First-principles data

SnO (P4/nmm, no. 129), (001) cleavage, litharge structure / r2SCAN+rVV10 (remark: this method missed its lab check; leaves out plastic flow and lattice trapping) / Griffith fracture toughness K_Ic (min. over crack front orientations): 0.148 MPa m^0.5 / Griffith fracture toughness K_Ic (max. over crack front orientations): 0.153 MPa m^0.5
ZnS (P63mc, no. 186), (0001) cleavage, wurtzite structure / r²SCAN (remark: this method missed its lab check; may depend on the slab's thickness; leaves out plastic flow and lattice trapping) / critical mode-I stress intensity factor from the Griffith criterion: 0.411 MPa m^0.5
SnO2 (P42/mnm), cleavage on the (100) plane, rutile-type structure / r²SCAN (remark: this method missed its lab check; leaves out plastic flow and lattice trapping) / Griffith fracture toughness K_Ic (min. over crack front orientations): 0.82 MPa m^0.5 / Griffith fracture toughness K_Ic (max. over crack front orientations): 0.84 MPa m^0.5